LDA run on Sc2GaAl2P5 in Imm2 finished: electron effective mass = 0.82 m0
PBEsol run on ScAgZr2O6 in I-42m, in the ScAgTi2O6 lattice finished: electron effective mass = 0.53 m0
PBE run on ZnO (zinc oxide) in F-43m finished: electron effective mass = 0.13 m0 [expt.: ZnO (wurtzite, P63mc): electron mass = 0.24 m_e]
GLLB-SC run on monoclinic lithium carbonate, -1.5% equibiaxial strain in (100) finished: electron effective mass = 2.71 m0
PBE run on GaAlNP in Cm, -3% biaxial strain in the (010) plane, other dimensions held finished: electron effective mass = 0.19 m0
PBE run on CsRbPtCl6 in F-43m, pressurized to 8 GPa finished: electron effective mass = 0.51 m0
PBE run on La2PbZrO6 in R32 finished: electron effective mass = 1.77 m0
GLLB-SC run on Sn2GeSi3N8 in Pm, +1% equibiaxial strain in (001) finished: electron effective mass = 0.34 m0
PBE run on Hf3TiSe8, 2D form, +1% in-plane uniaxial strain perpendicular to the shortest lattice vector, other dimensions fixed (remark: doubtful: the gap is so narrow that the bands may be inverted) finished: electron effective mass = 0.45 m0
r2SCAN run on Ga6PAs5 in P3m1, +1.2% equibiaxial strain in (10-10) finished: electron effective mass = 0.06 m0
PBEsol run on Ca2TiSnO6 in I4/m finished: electron effective mass = 0.71 m0
RPBE run on BaSrTiSnO6 in F-43m (remark: doubtful) finished: electron effective mass = 3.20 m0
PBEsol+D3 run on In2AlN3 in Cmc21, +1.5% biaxial strain in the (100) plane finished: electron effective mass = 0.10 m0
PBE run on HfZrSi2O8 in I-4m2 (remark: doubtful) finished: electron effective mass = 2.15 m0
PBEsol run on CuPt-ordered InAlP2 finished: electron effective mass = 0.32 m0
LDA run on Mo2SeS3, 2D form, ε = +2.4% along the shortest lattice translation, zero transverse strain finished: electron effective mass = 0.45 m0